transition-state theory on HSE06-D3(BJ)//r²SCAN+rVV10 run on clean InAs(111)B-2×2, reaction In(CH3)3(g) → In(CH3)2* + CH3* (dissociative adsorption) at two atoms of one trimer (bare As and bare As), 1.92 nm² cell (remark: r2SCAN+rVV10 missed its lab check on barriers) finished: log₁₀ of the rate of crossing the barrier from the gas, per free site, in s⁻¹, at p = 1 Torr and T = 400 °C = -3.7, log₁₀ of the rate of crossing the barrier from the gas, per free site, in s⁻¹, at p = 1 Torr and T = 550 °C = -3.0, log₁₀ of the rate of crossing the barrier from the gas, per free site, in s⁻¹, at p = 1 Torr and T = 700 °C = -2.4, log10 of the rate constant in s⁻¹ from the adsorbed state at 400 °C = 2.7, log10 of the rate constant in s⁻¹ from the adsorbed state at 550 °C = 4.5, log10 of the rate constant in s⁻¹ from the adsorbed state at 700 °C = 5.7
transition-state theory on r²SCAN+rVV10 run on a single B adatom on Mo(100) (remark: this method missed its lab check on barriers; the slab's magnetism may be an artefact; the prefactor is assumed, and may be tenfold off) finished: per-path rate constant for hopping in the lowest-barrier direction at 25 °C = 1.8e-18 s⁻¹, per-path rate constant for hopping in the lowest-barrier direction at 100 °C = 3.1e-12 s⁻¹, per-path rate constant for hopping in the lowest-barrier direction at 250 °C = 4.3e-05 s⁻¹, per-path rate constant for hopping in the lowest-barrier direction at 400 °C = 0.42 s⁻¹
PBEsol on HSE06 geometries run on o-HfO2 (Pca21), Al–Al complex (Al_Hf–Al_Hf), charge -1, spin 1/2, about C1 symmetry, nucleus: Hf with 7 O at 2.03 to 2.30 Å, 2.2 Å from the atom with the most spin (remark: this charge is never the stable one; the electron may be partly the host's own) finished: site spin magnetisation (Voronoi-cell integration) = -0.005 electrons
HSE06-D3(BJ)//r²SCAN+rVV10 run on clean wurtzite ZnO(10-10) surface, etch step (*Cl)2(*O)2(*OH)Zn → the surface without it + ZnCl2(g) (ZnCl2 leaving; once the site has reacted with 2 HCl), 1.34 nm² cell (remark: not checked against measurements; a higher saddle may lie on the way; the products lie above the transition state; the saddle covers only part of the step; the saddle may be that of another motion) finished: E_a = 1.22 eV, effective activation energy E_a,eff (largest rise from any state to any subsequent state, desorption included) = 3.37 eV
LAK on r²SCAN geometries run on In2O3 (Ia-3) doped with sulfur to 4.8×10²⁰ cm⁻³ (1.04% of the oxygen sites), periodic array of neutral dopants, at the undoped r2SCAN lattice, no spin-orbit coupling (remark: not checked against measurements) finished: VBM energy of the doped crystal relative to the pristine VBM, after alignment at the host cores = -0.007 eV, unfolded spectral weight of the valence band maximum = 95 %, S-projected weight of the valence-band edge = 2.1 %, doping-induced conduction band edge shift (aligned at the host cores) = 0.046 eV, spectral weight P_Km(k) of the conduction band edge state = 99 %, S-projected weight of the conduction-band edge = 0.6 %
LAK on r²SCAN geometries run on amorphous Ga2O3, H atom (neighbours Ga at 1.56 Å (which has 3 O); nearest O at 2.79 and 2.85 Å) at an O vacancy holding one H (charge 0; as H on metal; the missing O was bonded to 3 Ga; nearest metals Ga at 1.9 Å, Ga at 2.1 Å, Ga at 2.3 Å, Ga at 3.1 Å and Ga at 3.1 Å) (remark: not checked against measurements; a learned potential made the glass; this form is never the stable one in HSE06) finished: isotropic part of the ¹H hyperfine tensor = 8.9 MHz, smallest-magnitude principal value of the ¹H hyperfine tensor = 1.0 MHz, ¹H A-tensor principal value (middle by absolute value) = 2.3 MHz, ¹H A-tensor principal value (largest by absolute value) = 23.3 MHz
TASK on r²SCAN+rVV10 geometries run on short-circuited TiN(111)/Pca2_1-Hf0.5Zr0.5O2(001)/TiN(111) heterostructure with each electrode terminated by its Ti plane, 8 cation planes thick, ordered alloy, rock-salt TiN strained to fit the film, abrupt single-domain model, polarization counted from cubic fluorite, with Ti in place of all the outermost cations at its top interface, polarized away from the top interface (remark: not checked against measurements; the film became distorted at an interface; the reference film became distorted at an interface) finished: shift in the top-electrode electron injection barrier, referenced to the stoichiometric interface = 0.41 eV
r²SCAN-D4//ωB97X-D3(BJ) run on gas-phase pre-insertion complex of IrCl3 and SiCl2 leading to Ir(SiCl3)Cl2, triplet (remark: not checked against measurements; strong spin-orbit coupling is left out) finished: enthalpy relative to the separated reactants at 298 K = -231.6 kJ mol⁻¹
HSE06-D3(BJ)//r²SCAN+rVV10 with a ωB97M-V cluster correction run on Ge(111), with one H on each top Ge atom, etch step (*Ge)2Ge(OH)2 + HF(g) → (*Ge)GeF(OH)2 + *GeH (HF breaking the Ge-Ge back bond; once the site has reacted with 1 H2O), 1.25 nm² cell (remark: not checked against measurements) finished: reactant adsorption energy (negative if bound) = -0.56 eV, reaction energy from separated reactants to product = -0.14 eV
RPBE//rev-vdW-DF2 run on SiHI2 adsorbed on Co/Si-terminated CoSi(100) precovered with 1.9 (Cp) per nm², 1.56 nm² cell (remark: the same calculation in rev-vdW-DF2 missed its lab check on clean surfaces; the clean surface's cell may differ in width) finished: ΔE_ads relative to the clean surface (positive = weaker adsorption) = 0.34 eV
PBEsol on HSE06 geometries run on zircon-type HfSiO4, N–Si complex (N_O–Si_Hf), charge 0, spin 1/2, about Cs symmetry, nucleus: Si with 5 O at 1.80 to 2.00 Å, 1 N at 1.93 Å and 1 Si at 2.61 Å, part of the defect, 1.93 Å from the atom with the most spin finished: site spin magnetisation (Voronoi-cell integration) = -0.011 electrons
r²SCAN-D4/SMD//B3LYP-D4 run on the aqueous cleavage of the Si-Sb bond of SiF3-SbH2 (a cluster model of antimony-doped silicon) by water, 3 further explicit waters, in pure water, associative path (remark: this method missed its lab check; the change with temperature is unreliable) finished: log10 of the Eyring rate constant per bond (s⁻¹) in pure water at 80 °C = 3.5, log10 of the Eyring rate constant per bond (s⁻¹) in pure water at 160 °C = 3.9
HSE06 at r²SCAN's lattice run on hexagonal La2O3, Al–Sr complex (Al_La–Sr_La), charge -1, C1 but nearly Cs symmetry, local vibrational mode: the 3rd highest of 4 (remark: its lab check passed, but had no case like this) finished: harm. freq. = 660 cm^-1
r²SCAN molecular dynamics run on (100) face of TiN with no adsorbed species, one impact of a neutral 25 eV Cl atom, incident along the normal, on a line that passes 1.08 Å from N at the top and 1.12 Å from Ti 0.2 Å below the top, slab at 0 K, depths below the host's highest atom, negative above it (remark: the total energy wasn't well conserved; one trajectory, not a mean) finished: slab kinetic energy at 41.5 fs = 11.94 eV, slab kinetic energy at 63.1 fs = 7.21 eV, slab kinetic energy at 98.7 fs = 10.05 eV, slab kinetic energy at 128.5 fs = 12.74 eV, slab kinetic energy at 144.7 fs = 12.43 eV, slab kinetic energy at 183.3 fs = 9.04 eV
r²SCAN run on Ge dangling bond back-bonded to three Ge atoms near the HfO2/Ge(001) interface, 0.6 Å into the Ge from interface 1, the upper (001) face of Ge against HfO2, total charge +1, reaction: Ge-H + H on an anion → bare Ge + H2 (remark: one path at one site in one model; an end point may not be fully relaxed; more than one step, with one saddle converged; not checked against measurements) finished: forward reaction barrier = 2.25 eV
r²SCAN run on Mo2N (I41/amd), vanadium interstitial finished: net Bader charge of vanadium = 0.80 e, local magnetic moment on V = 0 μ_B, relaxation volume = 17.7 Å^3, d_min(V-N) = 1.97 Å, d_min(V-Mo) = 2.12 Å